| compound | case | functional | remark | result |
|---|---|---|---|---|
| rupture of the Ge–N linkage of GeF3-NHGe(OH)3, a molecular model of the oxidised germanium nitride surface, by the F⁻ anion in aqueous medium | 3 further explicit waters, etchant at 1 mol/L, associative path | r²SCAN-D4/SMD//B3LYP-D4 | this method missed its lab check | activation free energy at 25 °C (largest rise from the reactants or any earlier minimum) 49.8 kJ/mol; decadic logarithm of the Eyring–Polanyi rate per bond in s⁻¹ at 25 °C with etchant at 1 mol dm⁻³ 4.1 |
| OH⁻ attack on a SiF3-Ge(GeH3)3 cluster representing SiGe with Si–Ge bond rupture in aqueous medium | 3 further explicit waters, etchant at 1 mol/L, associative path | PBE0-D3(BJ)/SMD//B3LYP-D4 | this method missed its lab check; rough, as its top isn't a saddle; ωB97M-V's barriers for Ge and SiGe are far above those from measured etch rates | activation free energy at 25 °C (largest rise from the reactants or any earlier minimum) 41.0 kJ/mol; decadic logarithm of the Eyring–Polanyi rate per bond in s⁻¹ at 25 °C with etchant at 1 mol dm⁻³ 5.6 |
| the aqueous cleavage of the Si-O bond of Si(OH)F2-OSiH3 (a cluster model of SiO2) by HF | 1 further explicit water, etchant at 1 mol/L, associative path | DLPNO-CCSD(T)/CBS//B3LYP-D4 plus ωB97M-V/SMD solvation | this method missed its lab check | activation free energy at 25 °C (largest rise from the reactants or any earlier minimum) 58.9 kJ/mol; decadic logarithm of the Eyring–Polanyi rate per bond in s⁻¹ at 25 °C with etchant at 1 mol dm⁻³ 2.5 |
| aqueous Si-O scission with the HF/H3O⁺ pair as the etchant (SiH2(GeH3)-OH cluster for SiGe) | 3 further explicit waters, etchant at 1 mol/L, its parts already together, associative path | r²SCAN-D4/SMD//B3LYP-D4 | this method missed its lab check | activation free energy at 25 °C (largest rise from the reactants or any earlier minimum) 45.8 kJ/mol; per-bond log10 TST rate (rate in s⁻¹) for 1 M preassociated etchant at T = 25 °C 4.8 |
| Si(SiH3)2F-SiH3 + ClO⁻ reaction in water (Si–Si bond oxidation, silicon cluster model) | 3 further explicit waters, etchant at 1 mol/L, multistep oxidation | ωB97M-V/C-PCM//B3LYP-D4 | this method missed its lab check; rough, as its top isn't a saddle; only the oxidant's O transfer was searched, and its Cl transfer may be much faster | activation free energy at 25 °C (largest rise from the reactants or any earlier minimum) 33.2 kJ/mol; decadic logarithm of the Eyring–Polanyi rate per bond in s⁻¹ at 25 °C with etchant at 1 mol dm⁻³ 7.0 |
| hydrolysis of the Si-H bond of SiH2(GeH3)-H (a cluster model of SiGe) by water assisted by NH3 in aqueous solution | 3 further explicit waters, etchant at 1 mol/L, associative path | LC-ωPBE-D3(BJ)/SMD//B3LYP-D4 | this method missed its lab check | activation free energy at 25 °C (largest rise from the reactants or any earlier minimum) 94.8 kJ/mol; decadic logarithm of the Eyring–Polanyi rate per bond in s⁻¹ at 25 °C with etchant at 1 mol dm⁻³ -3.8 |
| the aqueous cleavage of the Hf-O bond of Hf(OH)3-OHf(OH)3 (a cluster model of HfO2) by H3PO4 | 3 further explicit waters, etchant at 1 mol/L, an alternative to the lowest path found, a path on which the metal first binds the new group | LC-ωPBE-D3(BJ)/SMD//B3LYP-D4 | this method missed its lab check; the metal has fewer neighbors than in many solids, so may react far more easily than its film; the metal may hold too few waters; ωB97M-V's barriers on metals are below measured ones; forms with a further bridge, which can be much lower, were left out | activation free energy at 25 °C (largest rise from the reactants or any earlier minimum) 65.6 kJ/mol |
| the aqueous cleavage of the Ti-N bond of Ti(NH2)3-NHTi(NH2)3 (a cluster model of a nitrogen-rich nitride of Ti) by HF2⁻ | 3 further explicit waters, etchant at 1 mol/L, an alternative to the lowest path found, a path on which the metal first binds the new group | LC-ωPBE-D3(BJ)/SMD//B3LYP-D4 | this method missed its lab check; the metal has fewer neighbors than in many solids, so may react far more easily than its film; the metal may hold too few waters; ωB97M-V's barriers on metals are below measured ones; forms with a further bridge, which can be much lower, were left out | activation free energy at 25 °C (largest rise from the reactants or any earlier minimum) 61.1 kJ/mol |
| Si-O scission in Si(C6H5)(OH)2-OSiH3 by H3O⁺-mediated hydrolysis in water, modelling a low-k film or a silane-derived monolayer | 3 further explicit waters, etchant at 1 mol/L, associative path | r²SCAN-D4/SMD//B3LYP-D4 | this method missed its lab check; probably too high, as the hydronium must stay beside the bond | activation free energy at 25 °C (largest rise from the reactants or any earlier minimum) 77.0 kJ/mol; decadic logarithm of the Eyring–Polanyi rate per bond in s⁻¹ at 25 °C with etchant at 1 mol dm⁻³ -0.7 |
| the aqueous cleavage of the Ge-Ge bond of GeH-Ge at a corner of a ten-atom cage cut from germanium and capped with H, as on a (111) face (a cluster model of germanium) by F⁻ | 3 further explicit waters, etchant at 1 mol/L, direct path with no adduct | LC-ωPBE-D3(BJ)/SMD//B3LYP-D4 | this method missed its lab check; ωB97M-V's barriers for Ge and SiGe are far above those from measured etch rates | activation free energy at 25 °C (largest rise from the reactants or any earlier minimum) 177.6 kJ/mol; decadic logarithm of the Eyring–Polanyi rate per bond in s⁻¹ at 25 °C with etchant at 1 mol dm⁻³ -18.3 |
| the aqueous cleavage of the Si-N bond of Si(NH2)2F-NHSiH3 (a cluster model of silicon nitride) by water (helped by H3PO4) | 3 further explicit waters, etchant at 1 mol/L, associative path | ωB97M-V/SMD//B3LYP-D4 | this method missed its lab check; probably overstates the barrier, as another protonated group would leave first; another of the molecules may react from a side branch more easily; ωB97M-V's Si-N barriers are far below those from measured etch rates | activation free energy at 25 °C (largest rise from the reactants or any earlier minimum) 58.0 kJ/mol; decadic logarithm of the Eyring–Polanyi rate per bond in s⁻¹ at 25 °C with etchant at 1 mol dm⁻³ 2.6 |
| aqueous cleavage of the Si-C bond of Si(OH)F2-CH2SiH3 (a cluster model of SiC or SiCO) by F⁻ with NH4⁺ | 3 further explicit waters, etchant at 1 mol/L, its parts already together, associative path | r²SCAN-D4/SMD//B3LYP-D4 | this method missed its lab check; B3LYP-D4 and ωB97M-V disagree, so the saddle may be misplaced | activation free energy at 25 °C (largest rise from the reactants or any earlier minimum) 121.8 kJ/mol; per-bond log10 TST rate (rate in s⁻¹) for 1 M preassociated etchant at T = 25 °C -8.5 |
| hydrolysis of Si(C2H5)(CH3)2-OSiH3 at the Si-O bond by H2O in water (cluster model of a silylated oxide or low-k film) | 3 further explicit waters, in pure water, direct path with no adduct | r²SCAN-D4/SMD//B3LYP-D4 | this method missed its lab check | activation free energy at 25 °C (largest rise from the reactants or any earlier minimum) 132.7 kJ/mol; log10 k (Eyring, per bond, k in s⁻¹, 25 °C, pure water) -10.5 |
| the aqueous cleavage of the Zr-O bond of Zr(OH)3-OZr(OH)3 (a cluster model of ZrO2) by F⁻ | 6 further explicit waters, etchant at 1 mol/L, a path on which the metal first binds the new group | LC-ωPBE-D3(BJ)/SMD//B3LYP-D4 | this method missed its lab check; the metal has fewer neighbors than in many solids, so may react far more easily than its film; the metal may hold too few waters; ωB97M-V's barriers on metals are below measured ones; forms with a further bridge, which can be much lower, were left out | activation free energy at 25 °C (largest rise from the reactants or any earlier minimum) 54.8 kJ/mol; decadic logarithm of the Eyring–Polanyi rate per bond in s⁻¹ at 25 °C with etchant at 1 mol dm⁻³ 3.2 |
| aqueous-phase Si–Si bond scission in the SiH(SiH3)F-SiH3 cluster model of Si through acid hydrolysis by H3O⁺ | 3 further explicit waters, etchant at 1 mol/L, an alternative to the lowest path found, direct path with no adduct | PBE0-D3(BJ)/SMD//B3LYP-D4 | this method missed its lab check; probably too high, as the hydronium must stay beside the bond | activation free energy at 25 °C (largest rise from the reactants or any earlier minimum) 159.6 kJ/mol |
| the aqueous cleavage of the Si-Si bond of SiF3-SiH2F (a cluster model of silicon) by F⁻ | 3 further explicit waters, etchant at 1 mol/L, associative path | r²SCAN-D4/SMD//B3LYP-D4 | this method missed its lab check; rough, as its top isn't a saddle | activation free energy at 25 °C (largest rise from the reactants or any earlier minimum) 71.1 kJ/mol; decadic logarithm of the Eyring–Polanyi rate per bond in s⁻¹ at 25 °C with etchant at 1 mol dm⁻³ 0.3 |
| the aqueous oxidation of the Ge-Ge bond of GeH(GeH3)(OH)-GeH3 (a cluster model of germanium) by H2O2 with NH3 | 3 further explicit waters, etchant at 1 mol/L, its parts already together, one-step oxidation | ωB97M-V/SMD//B3LYP-D4 | this method missed its lab check; ωB97M-V's barriers for Ge and SiGe are far above those from measured etch rates | activation free energy at 25 °C (largest rise from the reactants or any earlier minimum) 113.6 kJ/mol; per-bond log10 TST rate (rate in s⁻¹) for 1 M preassociated etchant at T = 25 °C -7.1 |
| the aqueous cleavage of the Si-N bond of Si(NH2)F2-NHSiH3 (a cluster model of silicon nitride) by two HF | 3 further explicit waters, etchant at 1 mol/L, its parts already together, an alternative to the lowest path found, associative path | LC-ωPBE-D3(BJ)/SMD//B3LYP-D4 | this method missed its lab check; rough, as a constrained structure stands in for a saddle; ωB97M-V's Si-N barriers are far below those from measured etch rates | activation free energy at 25 °C (largest rise from the reactants or any earlier minimum) 58.3 kJ/mol |
| aqueous cleavage of the Si-O bond of SiF-O at a corner of the cube Si8O12, whose other corners bear H (a cluster model of SiO2) by OH⁻ | 3 further explicit waters, etchant at 1 mol/L, associative path | PBE0-D3(BJ)/SMD//B3LYP-D4 | this method missed its lab check | activation free energy at 25 °C (largest rise from the reactants or any earlier minimum) 59.2 kJ/mol; decadic logarithm of the Eyring–Polanyi rate per bond in s⁻¹ at 25 °C with etchant at 1 mol dm⁻³ 2.4 |
| cleavage of the Ge–Ge bond in Ge(OH)F2-GeH3 (Ge cluster model) by HF in aqueous solution | 3 further explicit waters, etchant at 1 mol/L, an alternative to the lowest path found, associative path | LC-ωPBE-D3(BJ)/SMD//B3LYP-D4 | this method missed its lab check; ωB97M-V's barriers for Ge and SiGe are far above those from measured etch rates | activation free energy at 25 °C (largest rise from the reactants or any earlier minimum) 206.6 kJ/mol |
| Ge–Si bond cleavage in GeH(SiH3)(OH)-SiH3 (SiGe cluster model) by HF2⁻ and NH4⁺ in aqueous solution | 3 further explicit waters, etchant at 1 mol/L, its parts already together, an alternative to the lowest path found, direct path with no adduct | r²SCAN-D4/SMD//B3LYP-D4 | this method missed its lab check; ωB97M-V's barriers for Ge and SiGe are far above those from measured etch rates | activation free energy at 25 °C (largest rise from the reactants or any earlier minimum) 147.2 kJ/mol |
| rupture of the Si–N linkage upon H2F3⁻ attack on Si(NH2)2(OH)–NH2 (a molecular model of silicon nitride) in aqueous media | 3 further explicit waters, etchant at 1 mol/L, associative path | PBE0-D3(BJ)/SMD//B3LYP-D4 | this method missed its lab check; ωB97M-V's Si-N barriers are far below those from measured etch rates | ΔG‡(25 °C, largest rise from reactants or any earlier minimum, incl. off-path) 27.6 kJ/mol; decadic logarithm of the Eyring–Polanyi rate per bond in s⁻¹ at 25 °C with etchant at 1 mol dm⁻³ 8.0 |
| HF2⁻ attack on a Si(OSiH3)F2-OSiH3 cluster representing SiO2 with Si–O bond rupture in aqueous medium | 6 further explicit waters, etchant at 1 mol/L, an alternative to the lowest path found, associative path | PBE0-D3(BJ)/SMD//B3LYP-D4 | this method missed its lab check | activation free energy at 25 °C (largest rise from the reactants or any earlier minimum) 42.2 kJ/mol |
| reaction in which HF2⁻ cleaves the Ti–N bond of Ti(OH)3-NHTi(OH)3, a model fragment of an oxidised titanium nitride surface, in an aqueous medium | 3 further explicit waters, etchant at 1 mol/L, a path on which the metal first binds the new group | r²SCAN-D4/SMD//B3LYP-D4 | this method missed its lab check; the metal has fewer neighbors than in many solids, so may react far more easily than its film; the metal may hold too few waters; ωB97M-V's barriers on metals are below measured ones; forms with a further bridge, which can be much lower, were left out | activation free energy at 25 °C (largest rise from the reactants or any earlier minimum) 9.4 kJ/mol; decadic logarithm of the Eyring–Polanyi rate per bond in s⁻¹ at 25 °C with etchant at 1 mol dm⁻³ 11.1 |
| reaction of HBr with Al(OH)2(H2O)–PH2 (model compound for AlP) that cleaves the Al–P linkage in aqueous solution | 3 further explicit waters, etchant at 1 mol/L, its parts already together, a path on which the metal first binds the new group | r²SCAN-D4/SMD//B3LYP-D4 | this method missed its lab check; the metal has fewer neighbors than in many solids, so may react far more easily than its film; the metal may hold too few waters; ωB97M-V's barriers on metals are below measured ones | activation free energy at 25 °C (largest rise from the reactants or any earlier minimum) 40.4 kJ/mol; per-bond log10 TST rate (rate in s⁻¹) for 1 M preassociated etchant at T = 25 °C 5.7 |
| the aqueous cleavage of the Hf-O bond of Hf(OSiH3)2(OH)-OSiH3 (a cluster model of a silicate of Hf) by H3PO4 | 3 further explicit waters, etchant at 1 mol/L, a path on which the metal first binds the new group | ωB97M-V/C-PCM//B3LYP-D4 | this method missed its lab check; the metal has fewer neighbors than in many solids, so may react far more easily than its film; the metal may hold too few waters; ωB97M-V's barriers on metals are below measured ones; forms with a further bridge, which can be much lower, were left out | activation free energy at 25 °C (largest rise from the reactants or any earlier minimum) 64.6 kJ/mol; decadic logarithm of the Eyring–Polanyi rate per bond in s⁻¹ at 25 °C with etchant at 1 mol dm⁻³ 1.5 |
| two-HF pathway for Si–N cleavage of the silicon nitride model cluster Si(NH2)(OH)2-NH2 in water | 3 further explicit waters, etchant at 1 mol/L, its parts already together, associative path | ωB97M-V/C-PCM//B3LYP-D4 | this method missed its lab check; ωB97M-V's Si-N barriers are far below those from measured etch rates | activation free energy at 25 °C (largest rise from the reactants or any earlier minimum) 39.0 kJ/mol; per-bond log10 TST rate (rate in s⁻¹) for 1 M preassociated etchant at T = 25 °C 6.0 |
| aqueous reaction Si(OH)F2-OH + H2F3⁻ (Si–O bond scission) | 3 further explicit waters, etchant at 1 mol/L, an alternative to the lowest path found, associative path | r²SCAN-D4/SMD//B3LYP-D4 | this method missed its lab check | activation free energy at 25 °C (largest rise from the reactants or any earlier minimum) 33.1 kJ/mol |
| rupture of the Si–N linkage of Si(NH2)2(OH)-NHSiH3, a molecular model of silicon nitride, by HF together with acetic acid in aqueous medium | 3 further explicit waters, etchant at 1 mol/L, its parts already together, an alternative to the lowest path found, associative path | LC-ωPBE-D3(BJ)/SMD//B3LYP-D4 | this method missed its lab check; ωB97M-V's Si-N barriers are far below those from measured etch rates | activation free energy at 25 °C (largest rise from the reactants or any earlier minimum) 57.1 kJ/mol |
| the aqueous cleavage of the Zn-O bond of Zn(OH)(H2O)2-OIn(OH)2(H2O) (a cluster model of an oxide of In, Ga, Zn or Sn, such as IGZO or ITO) by H3PO4 | 3 further explicit waters, etchant at 1 mol/L, a path on which the metal first binds the new group | PBE0-D3(BJ)/SMD//B3LYP-D4 | this method missed its lab check; a lower path may exist; the metal has fewer neighbors than in many solids, so may react far more easily than its film; the metal may hold too few waters; ωB97M-V's barriers on metals are below measured ones; forms with a further bridge, which can be much lower, were left out | activation free energy at 25 °C (largest rise from the reactants or any earlier minimum) 34.2 kJ/mol; decadic logarithm of the Eyring–Polanyi rate per bond in s⁻¹ at 25 °C with etchant at 1 mol dm⁻³ 6.8 |
| OH⁻ attack on a GaCl2(H2O)-NHGa(OH)2(H2O) cluster representing GaN with Ga–N bond rupture in aqueous medium | 3 further explicit waters, etchant at 1 mol/L, hydrolysis | ωB97M-V/SMD//B3LYP-D4 | this method missed its lab check; the metal has fewer neighbors than in many solids, so may react far more easily than its film; the metal may hold too few waters; ωB97M-V's barriers on metals are below measured ones; forms with a further bridge, which can be much lower, were left out | activation free energy at 25 °C (largest rise from the reactants or any earlier minimum) 59.1 kJ/mol; decadic logarithm of the Eyring–Polanyi rate per bond in s⁻¹ at 25 °C with etchant at 1 mol dm⁻³ 2.4 |
| aqueous cleavage of the Si-P bond of SiH2(OH)-PH2 (a cluster model of phosphorus-doped silicon) by F⁻ with NH4⁺ | 3 further explicit waters, etchant at 1 mol/L, its parts already together, an alternative to the lowest path found, associative path | DLPNO-CCSD(T)/CBS//B3LYP-D4 plus ωB97M-V/SMD solvation | this method missed its lab check | activation free energy at 25 °C (largest rise from the reactants or any earlier minimum) 46.8 kJ/mol |